{"compound": "F at the metal/ceramic-type coincidence boundary joining Rh(111) to the Si-terminated (111) face of 3C-SiC", "system": "solute coverage 1 atom per 0.75 nm², 4:3 coincidence cell, 30° rotation, SiC strained 0.7% and 0.7%", "method": "DFT (r2SCAN)", "remark": "this method missed its lab check; an idealized interface, with no sites tried inside the SiC; the conductor would break within itself first; includes a transfer of charge that parted faces wouldn't have", "solute-induced change in the work of separation per solute atom in the Rice-Wang model, solute on the SiC side after fracture (negative = embrittling) [eV]": -4.32, "ΔW_sep (solute on the SiC fracture surface) [J m⁻²]": -0.92}
{"compound": "rutile SnO2", "system": "interstitial O, charge +1, C1 but nearly C2 symmetry, atom: the defect's O, with 1 O and 2 Sn as neighbours", "method": "DFT (r2SCAN)", "Einstein wavenumber ν̃_E in the stiffest direction with the remaining atoms held fixed [cm⁻¹]": 827, "single-atom vibrational frequency along the axis of intermediate stiffness with all other atoms frozen [cm⁻¹]": 445, "lowest principal Einstein frequency of the atom with the rest of the lattice held fixed [cm⁻¹]": 187}
{"compound": "Ta substituting for one Si atom at a depth of 4.1 Å in Si-terminated NbSi2(10-12)", "method": "r²SCAN+rVV10 on rescaled rev-vdW-DF2 geometries", "remark": "the same calculation in rev-vdW-DF2 missed its lab check on pure metals", "substitution energy of Ta for Si relative to bulk Ta and bulk Si [eV]": 1.83}
{"compound": "polar orthorhombic (Pca2_1) HfO2, Al on 12.5% of cation sites, Ti on 6.25% of cation sites, compensating O vacancies on 3.12% of O sites", "system": "σ = 0, Hf26Al4Ti2O62 SQS (one configuration), monodomain, direction 1 = longest axis, direction 3 = +P defined from the fluorite structure", "method": "DFT (PBEsol)", "remark": "not checked against measurements; the polar phase is strongly distorted", "piezoelectric tensor component e33 [C/m²]": -2.31, "piezoelectric tensor component e31 [C/m²]": -2.20, "piezoelectric tensor component e32 [C/m²]": -1.83, "piezoelectric tensor component e15 [C/m²]": -0.28, "piezoelectric tensor component e24 [C/m²]": 0.64}
{"compound": "α-quartz SiO2", "system": "complex of a N dopant on an O site and Cu in an interstitial position, charge -1, spin 1/2, about C1 symmetry, nucleus: O with 2 Si at 1.60 to 1.74 Å and 1 Cu at 2.36 Å, 2.36 Å from the atom with the most spin", "method": "hybrid DFT (HSE06)", "remark": "this charge is never the stable one", "smallest-magnitude principal value of the ¹⁷O hyperfine tensor [MHz]": -134, "¹⁷O principal hyperfine coupling constant (middle by magnitude) [MHz]": -135, "principal component of A(¹⁷O) with the largest absolute value [MHz]": -214, "core-polarisation term of the isotropic ¹⁷O HFCC [MHz]": 19.9}
{"compound": "wurtzite-structure AlN alloyed with Sc at 25% cation-site occupancy, Sc atoms filling entire columns along c", "system": "relaxed lattice, Al36Sc12N48 simulation cell", "method": "DFT (PBEsol)", "remark": "the same calculation in r2SCAN+rVV10 missed its lab check", "electromechanical coupling coefficient k_t² [%]": 16.7}
{"compound": "amorphous 1:3:2 indium-gallium-zinc oxide", "system": "Ga atom (with a share of the trapped electrons; neighbours O at 1.85, 1.85 and 1.86 Å; nearest metal In at 2.67 Å; 1.6 Å from the defect) at an O vacancy (charge 0; the missing O was bonded to 2 In, 1 Ga and 1 Zn; nearest metals In at 1.4 Å, Ga at 1.6 Å, In at 2.5 Å, Zn at 2.6 Å and Ga at 3.7 Å)", "method": "DFT (r2SCAN)", "remark": "such values missed their lab check; a learned potential made the glass", "⁷¹Ga quadrupolar coupling constant C_Q [MHz]": 8.9, "asymmetry parameter η of the electric field gradient tensor": 0.43}
{"compound": "gas-phase reaction S(NEtMe)2 → S(NHMe)(NEtMe) + C2H4", "method": "CCSD(T)//PBE0-D3(BJ)", "remark": "not checked against measurements", "enthalpy of activation at 298 K (one step) [kJ/mol]": 279.1}
{"compound": "oxidation by aqueous H2O2 of the Si–Si bond in silicon modeled as a SiH2(SiH3)–SiH3 cluster", "system": "with 3 extra water molecules treated explicitly, 1 mol L⁻¹ etchant, oxidation via a multistep mechanism", "method": "ωB97M-V/SMD//B3LYP-D4", "remark": "this method missed its lab check", "largest free energy barrier at 25 °C measured from the reactants or any preceding minimum [kJ/mol]": 134.6, "log10 of the per-bond transition state theory rate in s⁻¹ at 25 °C in 1 M etchant": -10.8, "decimal logarithm of the second-order Eyring rate coefficient per bond in dm³ mol⁻¹ s⁻¹ at 25 °C and infinite dilution": -10.8}
{"compound": "addition of H2O to [GeCl3(OH)2]⁻ with loss of H⁺ to form [GeCl3(OH)3]²⁻ in aqueous media", "method": "DLPNO-CCSD(T)/CBS//B3LYP-D4 plus ωB97M-V/SMD solvation with no outer waters and a literature proton hydration energy", "remark": "the same calculation in ωB97M-V/SMD missed its lab check; the method's mean absolute error on like measurements is 4.4 log units", "pK_a at 25 °C": 16.0}
{"compound": "amorphous In-Ga-Zn oxide (In:Ga:Zn = 4:2:3)", "system": "Ga atom (bonded to 5 O; 3.86 Å from the defect) at interstitial H (charge -1; as H on metal; nearest metals In at 1.8 Å, Ga at 2.3 Å, Ga at 2.7 Å, Zn at 2.8 Å and Zn at 3.0 Å)", "method": "DFT (r2SCAN)", "remark": "not checked against measurements; a learned potential made the glass; usually not the lowest form at this charge; without the cell's charged background, about 0.2 eV higher per unit of positive charge; with the core hole its sign may differ", "Ga 1s binding energy shift in the initial-state approximation, relative to the Ga mean in the pristine film [eV]": 0.17, "initial-state Ga 1s core-level binding energy shift relative to the same atom in the defect-free structure [eV]": 0.04}
{"compound": "Sb substituting for one Al atom at a depth of 1.1 Å in Al-terminated Al3Ta(110)", "system": "off-site relaxation of Sb", "method": "BEEF-vdW on rescaled rev-vdW-DF2 geometries", "remark": "the same calculation in rev-vdW-DF2 missed its lab check on pure metals", "formation energy of substitutional Sb at the Al site relative to SbH3(g) − 3/2 H2(g) and Al(s) [eV]": -0.44, "segregation energy ΔE_seg referenced to a like site 4.0 Å beneath the surface (negative values favour this site) [eV]": -1.12}
{"compound": "isolated neutral Rh–Sb atom pair", "system": "energetically most favorable electronic state identified", "method": "scalar-relativistic r²SCAN", "energy separation of the two lowest-lying electronic configurations found at an internuclear distance of 1.6 Å [eV]": 0.38, "energy separation of the two lowest-lying electronic configurations found at an internuclear distance of 1.8 Å [eV]": 0.48, "energy separation of the two lowest-lying electronic configurations found at an internuclear distance of 2 Å [eV]": 0.30, "energy separation of the two lowest-lying electronic configurations found at an internuclear distance of 2.2 Å [eV]": 0.02}
{"compound": "monoclinic (P21/c) Hf0.25Zr0.75O2 with Ca on 3.12% of the cation sites and compensating vacancies on 1.56% of the O sites", "system": "stress-free, one quasi-random Zr24Hf7CaO63 cell", "method": "DFT (r2SCAN)", "remark": "not checked against measurements", "smallest of the three pseudocubic lattice parameters [angstrom]": 5.156, "second-longest pseudocubic lattice parameter [angstrom]": 5.218, "longest pseudocubic lattice constant [angstrom]": 5.332}
{"compound": "baddeleyite (ZrO2)", "system": "Cd dopant on a Zr site", "method": "hybrid DFT (HSE06)", "remark": "the host's gap may be too narrow", "transition level (-2/0) above Ev [eV]": 1.29, "transition level (-2/0) below Ec [eV]": 3.98}
{"compound": "aluminum cluster (n = 3) on a bare alpha-phase Al2O3(0001) substrate", "system": "adsorption only, no surface reaction", "method": "DFT (PBEsol)", "remark": "the same calculation in r2SCAN+rVV10 missed its lab check; the flat form isn't level", "energy of the heaped or upright form less the flat-lying form [eV]": -0.55}
{"compound": "H-terminated Si(110) (one H per top Si atom) with 2.4 H per nm² replaced by Br", "system": "1.25 nm² slab cell", "method": "r²SCAN+rVV10", "remark": "from a provisional projection", "bond-averaged Br-Si ICOHP for added Br atoms with Si coordination number 1 [eV]": -5.97, "ICOBI bond index of the Br–Si bonds, averaged over added Br with Si coordination number 1": 0.88}
{"compound": "amorphous 1:1:4 indium-gallium-zinc oxide", "system": "O atom (bonded to 1 Ga and 3 Zn at 1.86 to 2.08 Å), undefected host, quenched structure no. 4", "method": "HSE06 on r²SCAN geometries", "remark": "such values missed their lab check; a learned potential made the glass", "oxygen-17 quadrupolar coupling C_Q [MHz]": -3.00}
{"compound": "monoclinic HfO2", "space_group": "P21/c", "system": "F on O's site next to N on O's site, charge +1, spin 1/2, on the O site with 3 Hf at a mean 2.08 Å and the O site with 3 Hf at a mean 2.08 Å, about C1 symmetry, nucleus: O with 3 Hf at 2.04 to 2.14 Å, 2.87 Å from the atom with the most spin", "method": "hybrid DFT (HSE06)", "remark": "this charge is never the stable one", "smallest-magnitude principal value of the ¹⁷O hyperfine tensor [MHz]": -2.61, "¹⁷O principal hyperfine coupling constant (middle by magnitude) [MHz]": -2.89, "principal component of A(¹⁷O) with the largest absolute value [MHz]": -16.7, "core-polarisation term of the isotropic ¹⁷O HFCC [MHz]": 3.72}
{"compound": "gaseous GaCl(NH2)", "system": "name: amidochlorogallium", "method": "binary-encounter-Bethe (BEB) theory on Hartree-Fock orbitals with an ωB97M-V threshold", "remark": "not checked against measurements", "peak value of the total electron ionisation cross-section Q_ion [Å²]": 8.62, "electron energy at the ionization cross section maximum [eV]": 73}
{"compound": "amorphous HfO2 on single-layer MoS2", "system": "O atom (bonded to 1 H at 1.01 Å and 3 Hf at 2.23 to 2.28 Å; bonded to the added H; 3.7 Å into the amorphous HfO2 from the interface) at interstitial H (charge +1; 3.7 Å into the amorphous HfO2 from the interface) in a stack", "method": "HSE06 ΔSCF on HSE06+D3(BJ) geometries", "remark": "atoms' shifts narrowly missed their lab check; one small model of the interface", "ΔBE(O 1s) vs. the interior mean of defect-free amorphous HfO2 [eV]": 1.22}
{"compound": "one Ti atom on free-standing monolayer 1H-WS2 with a vacancy of one W and three of its S neighbours (cut from the upper face)", "method": "RPBE on r²SCAN+rVV10 geometries", "remark": "not checked against measurements; leaving the opening costs more; this method shows no barrier at that structure", "penetration barrier from above, relative to the landing site [eV]": -0.03}
{"compound": "8-formula-unit cell of α-PbO2-phase TiO2 containing 1 Ca and 2 Ta in place of Ti atoms", "system": "most stable arrangement identified, cell fully relaxed at 0 GPa", "method": "HSE06 on r²SCAN+rVV10 geometries", "remark": "the same calculation in r2SCAN+rVV10 missed its lab check; functionals give different forms of the α-PbO2-type cell; these methods wrongly put other TiO2 phases below rutile; the α-PbO2-type cell's phonons weren't tested", "total-energy difference (this phase minus rutile) [meV per formula unit]": -30.8}
{"compound": "reaction between adsorbed PtF6 and one hydrogen adatom yielding surface-bound PtF5 and HF on the Si-terminated (011) face of PtSi (axes chosen so that b < a < c)", "method": "harmonic transition-state theory on RPBE//rev-vdW-DF2", "remark": "the path may rise further; only an estimate, as no saddle converged; further bonds break past the saddle", "lg(kf/s⁻¹) at 200 °C, site-normalised, unit coverages": 1.7, "lg(kf/s⁻¹) at 300 °C, site-normalised, unit coverages": 3.7, "lg(kf/s⁻¹) at 400 °C, site-normalised, unit coverages": 5.1, "log10 kb (s⁻¹ per site, unit coverages) at 300 °C": 0.4}